formula	system	method	remark	charge-state transition level (+/0) under the CBM [eV]	charge-state transition level (0/−) under the CBM [eV]	charge-state transition level (+/0) referenced to the VBM [eV]	charge-state transition level (0/−) referenced to the VBM [eV]
N_O in a-InGaZnO4 (cooling rate 3 K/ps)	original O-site coordination: 1 Ga + 2 In at 1.84, 2.06 and 2.12 Å, respectively	DD-PBE0	a learned potential made the glass; not checked against measurements, and a related check on crystals missed; a single hole may be bound too weakly; one site in one model	1.59	1.27	2.00	2.33